1. a-Ta2O5, reaction Ta-O + H2 → Ta-H + H-O of one molecule with one Ta-O bond, single representative site, initially r(Ta–O) = 2.05 Å, 6 O on the attacked Ta, 3 Ta on the leaving O, angles to the bond 108°/124°, transition state: r²SCAN+rVV10 (remark: a learned potential made the glass; reducing the cations instead may be far more favourable; the attacked bond doesn't fully break; a higher saddle may lie on the way) partial charge of the attacked tantalum from Bader analysis 2.85 e, leaving O Bader charge -1.25 e, Bader charge on the attacking H atom of the molecule -0.41 e, Bader effective charge of the H atom that undergoes transfer 0.47 e